DFT results

We ran MACE-MPA-0 (machine-learned potential) on BaSnO<sub>2</sub>S (P4/mmm) and found that its c<sub>44</sub> is 34.32 GPa, its ν<sub>H</sub> is 0.227, its longitudinal wave velocity of the polycrystalline aggregate is 4.862 km/s, its shear sound speed (polycrystalline) is 2.889 km/s and its Debye temperature derived from elastic moduli is 359.7 K.
When body-centered cubic potassium is calculated with r2SCAN+D4, the c<sub>44</sub> is 2.71 GPa and the ν<sub>H</sub> is 0.339. Experimentally, K (Im-3m) has a C44 of 1.88 GPa (single crystal, 298 K, adiabatic) and a Poisson's ratio of 0.35 (bcc, polycrystal, derived from measured elastic moduli).